crystal & case & theory & remark & result \\
\hline
La$_2$O$_3$(0001) (hexagonal, hydroxylated, 10.0 OH/nm²) & surface O atom (bonded to H and 3 La; 0.3 Å below the adsorbate-free surface's top heavy atom) beside the adsorbed product of the step O-H* + TaCl5 → O-TaCl4* + HCl, coverage 0.83 per nm² & r2SCAN on r2SCAN+rVV10 geometries & one of several forms of this termination; the surface is metastable, as it has a lower form; the product may have lower forms & ground-state q$_{Bader}$(O) -1.36 e \\
diffusion of the pair of substitutional Si and a vacancy on Rh sites along the Σ5 (310)[001] symmetric tilt grain boundary in CsCl-type RhAl & - & RPBE & not checked against measurements & migration energy along [001] 1.42 eV \\
monoclinic zirconium oxide & vanadium substituting for zirconium, charge +2, spin 1/2, about C1 symmetry, nucleus: Zr with 7 O at 2.03 to 2.23 Å, 2.22 Å from the atom with the most spin & PBEsol on HSE06 geometries & hardly checked against measurements for such a metal; a lower, rearranged state exists; the isotropic part lacks core polarization & ⁹¹Zr dipolar hyperfine term T (A∥ = a$_{iso}$ + 2T) -0.40 MHz \\
amorphous multicomponent oxide with In, Ga and Zn cations in a mole ratio of 1:2:1 & Ga atom (bonded to 5 O; to 4 O without the defect; 2.51 Å from the defect) at interstitial H (charge +1; as a hydroxyl; nearest metals Ga at 2.5 Å, Ga at 2.5 Å, Zn at 2.9 Å, In at 3.0 Å and In at 4.0 Å) & LAK on r2SCAN geometries & such values missed their lab check; a learned potential made the glass; includes a lasting rearrangement of the glass; the sign means little, as η is near 1 & quadrupole interaction constant C_Q of the ⁷¹Ga nucleus 20.4 MHz \\